Computed values

Na4LiI5 (R-3m) by GW (G₀W₀@r2SCAN) -> calculated Eg (direct) 5.983 eV
monoclinic ZrNbSe₄ (P2/m, monoclinic), uniaxial strain ε = +1.5% along [001] by r2SCAN+rVV10 -> density of states within about 0.2 eV of the Fermi energy 0.428 states/eV per atom, total energy per atom referenced to zero strain 1.875 meV atom⁻¹, uniaxial stress σ (positive in tension) 1.751 GPa
monoclinic Cu₃AuPd₆ (C2, monoclinic) by mBEEF (remark: doubtful: it includes the strain energy of another functional's geometry) -> formation enthalpy -0.09 eV atom⁻¹
rhombohedral Fe₆Co (R-3m, rhombohedral), under 1.5 GPa by PBEsol+DMFT -> largest long-lived d-shell local moment in the paramagnetic state 1.870 μB, maximum instantaneous local moment of a d shell 2.383 μB
monoclinic La₄AgZn₂Al (C2, monoclinic) by BEEF-vdW (remark: doubtful: it includes the strain energy of another functional's geometry) -> formation enthalpy -0.31 eV atom⁻¹
tetragonal CoNi₃ (I4/mmm, tetragonal) by EAM (force field) -> cell volume per atom 11.0 Å^3/atom
SnHg2ZnTe4 (P-4m2) by HSE06 -> calculated Eg (direct) 0.926 eV
monoclinic Sn₂PN₃ (P2₁, monoclinic) by HSE06 -> calculated electronic band gap 0.48 eV
rhombohedral TiSn₃S₈ (R-3m, rhombohedral), -1% isotropic strain within the (11-20) plane by PBEsol -> cell volume per atom 21.9 Å^3/atom
orthorhombic Pt₂Ni₃CoAl₆ (Amm2, orthorhombic) by PET-OMat-S (machine-learned potential) -> shear modulus (VRH average) 50.44 GPa, isotropic Young's modulus in the Voigt–Reuss–Hill (VRH) scheme 137.6 GPa, ν (Hill average) 0.364, polycrystalline longitudinal elastic wave velocity vl 5.271 km/s, polycrystalline transverse sound velocity 2.441 km/s, elastic Debye temperature θD 349.3 K
Mo3MnIn2C2 (P3m1) by r2SCAN -> cell volume per atom 14.4 Å^3/atom
orthorhombic Ta₄NbMo (Amm2, orthorhombic) by r2SCAN -> density of states within about 0.2 eV of the Fermi energy 1.119 states/eV per atom
hexagonal Pb₃Si₃N₈ (P-6, hexagonal), -1.6% isotropic strain within the (0001) plane by HSE06 -> cell volume per atom 13.4 Å^3/atom
Mg2GdAg (I4/mmm) by r2SCAN -> density of states within about 0.4 eV of the Fermi energy 0.448 states/eV per atom, shear modulus (VRH average) 20.13 GPa, isotropic Young's modulus in the Voigt–Reuss–Hill (VRH) scheme 53.22 GPa, largest on-site spin moment 7.467 μB, ν (Hill average) 0.322, polycrystalline longitudinal elastic wave velocity vl 3.600 km/s
monoclinic Sc₃Te₂S₂ (C2/m, monoclinic) by r2SCAN (remark: doubtful: it includes the strain energy of another functional's geometry) -> formation enthalpy -1.80 eV atom⁻¹
trigonal Mg₄Zn₂S₃Te₃ (P3m1, trigonal) by r2SCANh -> calculated electronic band gap 2.47 eV
anosovite-type Ta₃N₅, +6.75% [001]/[010] shear strain by HSE06 -> calculated Eg (direct) 2.409 eV
monoclinic ZnSiPBi (Cc, monoclinic) by PBEsol -> effective mass of electrons 0.38 mₑ
cubic MgCa (Pm-3m, cubic) by MS-B86bl (remark: doubtful) -> average electron speed at the Fermi level 5.920 10⁵ m/s
hexagonal Bi₂Ge₃O₉ (P6₃/m, hexagonal), +0.5% isotropic strain within the (0001) plane by PBEsol -> total energy per atom referenced to zero strain 0.136 meV atom⁻¹, mean in-plane stress (negative in compression) 0.511 GPa
A7 P, -3% isotropic strain within the (0001) plane by HSE06+D3(BJ) -> density of states within about 0.2 eV of the Fermi energy 0.145 states/eV per atom
orthorhombic Co₁₃Fe₃ (Amm2, orthorhombic) by MEAM (force field) (remark: without LO-TO splitting) -> highest Γ-point phonon frequency 298 cm-1
triclinic In₅AlAs₂P₄ (P1, triclinic), +1% isotropic strain within the (010) plane by HSE06 -> lattice constant a 7.267 Å, lattice parameter b 7.200 Å, c 8.074 Å, ρ_calc 4.682 g cm⁻³, mean nearest-neighbor separation 2.498 Å, minimum first-shell coordination distance d_min of As 2.473 Å
tetragonal Ni₃Zn (I4/mmm, tetragonal) by r2SCAN+SOC -> largest on-site spin moment 0.662 μB, maximum absolute local orbital moment 0.067 μB
KLaSn2O6 (I-42m), -2% biaxial strain in the (001) plane by r2SCAN -> strain component in the direction normal to (001) 1.573 %
tetragonal Sr₂Pd₄As₃ (I-4m2, tetragonal), (001) in-plane biaxial strain of +1%, no out-of-plane cell relaxation by r2SCAN -> density of states within about 0.2 eV of the Fermi energy 0.385 states/eV per atom, total energy per atom referenced to zero strain 2.359 meV atom⁻¹, mean in-plane stress (negative in compression) 1.917 GPa
trigonal Ga₂Al₄AsBi₅ (P3m1, trigonal), +2% isotropic strain within the (11-20) plane by PBEsol -> total energy per atom referenced to zero strain 6.193 meV atom⁻¹, mean in-plane stress (negative in compression) 1.558 GPa
triclinic C₆H₂Ga₂Cl₂O₄ (P-1, triclinic) by HSE06+D3 -> calculated Eg (direct) 2.381 eV
trigonal ordered Hf₀.₅Ti₁.₅BiP (P3m1, trigonal) by SCAN+rVV10 -> calculated electronic band gap 0.00 eV
orthorhombic Sc₅Bi (Cmmm, orthorhombic) by r2SCAN+D3(BJ) -> density of states within about 0.2 eV of the Fermi energy 1.529 states/eV per atom
cubic HfPdFeGa (F-43m, cubic) by HSE06 (remark: not the ground state) -> C44 67.50 GPa, largest on-site spin moment 2.303 μB, ν (Hill average) 0.326, polycrystalline longitudinal elastic wave velocity vl 4.357 km/s, polycrystalline transverse sound velocity 2.212 km/s, elastic Debye temperature θD 295.7 K
delafossite AgInO2 (R-3m), -1% biaxial strain in the (11-20) plane by PBEsol (remark: doubtful: the gap is so narrow that the bands may be inverted) -> effective mass of electrons 0.31 mₑ